First-principles data

| crystal | space group | functional | remark | result | experiment |
|---|---|---|---|---|---|
| Cd$_{4}$SSe$_{2}$Te | P$\bar{4}$m2 | DFT-PBEsol | - | G$_{Hill}$ 15.09 GPa; Hill Young's modulus E$_{H}$ 41.24 GPa; elastic constant C$_{11}$ 77.70 GPa; elastic constant C$_{12}$ 32.39 GPa; elastic constant C$_{13}$ 45.33 GPa | - |
| Ta2TiSiC4 | P3m1 | PET-OMat-S (machine-learned potential) | - | G$_{Hill}$ 64.99 GPa; Hill Young's modulus E$_{H}$ 174.4 GPa; elastic constant C$_{11}$ 287.5 GPa; elastic constant C$_{12}$ 115.5 GPa; elastic constant C$_{13}$ 148.8 GPa; elastic constant C$_{33}$ 257.4 GPa | - |
| In3Ga3P2As4 | P3m1 | PET-OMAD-S (machine-learned potential) | - | G$_{Hill}$ 31.15 GPa; Hill Young's modulus E$_{H}$ 79.68 GPa; elastic constant C$_{11}$ 102.3 GPa; elastic constant C$_{12}$ 42.47 GPa; elastic constant C$_{13}$ 31.21 GPa; elastic constant C$_{33}$ 127.2 GPa | - |
| Hf$_{2}$IrPtCu$_{2}$Al$_{2}$ | P$\bar{4}$m2 | PET-OMat-S (machine-learned potential) | - | G$_{Hill}$ 20.74 GPa; Hill Young's modulus E$_{H}$ 59.75 GPa; elastic constant C$_{11}$ 209.9 GPa; elastic constant C$_{12}$ 130.1 GPa; elastic constant C$_{13}$ 160.0 GPa; elastic constant C$_{33}$ 180.2 GPa | - |
| TiC | P-6m2 | PET-MAD-S 1.6 (machine-learned potential) | doubtful: the cell is unstable against strain in DFT | G$_{Hill}$ 68.62 GPa; Hill Young's modulus E$_{H}$ 185.4 GPa; Hill-averaged Poisson ratio 0.351 | TiC (Fm-3m): shear modulus = 188 GPa (isotropic average); TiC (NaCl type, Fm-3m): Young's modulus = 451 GPa (298 K); TiC (face centered cubic, Fm-3m): Poisson's ratio = 0.19 |
| Co6Ge5Al | Cmmm | MACE-MPA-0 (machine-learned potential) | - | G$_{Hill}$ 43.66 GPa; Hill Young's modulus E$_{H}$ 121.7 GPa; Hill-averaged Poisson ratio 0.394; isotropic aggregate V$_{P}$ 5.346 km/s; v$_{t}$ (polycrystal) 2.240 km/s; Debye temperature (elastic) 331.1 K | - |
| KAg3HfTe4 | P-43m | PET-MAD-S 1.6 (machine-learned potential) | - | G$_{Hill}$ 1.28 GPa; Hill Young's modulus E$_{H}$ 3.78 GPa; elastic constant C$_{11}$ 31.93 GPa; elastic constant C$_{12}$ 24.02 GPa; elastic constant C$_{44}$ 0.45 GPa; Hill-averaged Poisson ratio 0.476 | - |
| Ce$_{2}$CuRh$_{5}$B$_{2}$ | I4/mmm | MACE-MPA-0 (machine-learned potential) | - | G$_{Hill}$ 48.03 GPa; Hill Young's modulus E$_{H}$ 131.9 GPa; elastic constant C$_{11}$ 254.2 GPa; elastic constant C$_{12}$ 161.7 GPa; elastic constant C$_{13}$ 113.9 GPa; elastic constant C$_{33}$ 279.2 GPa | - |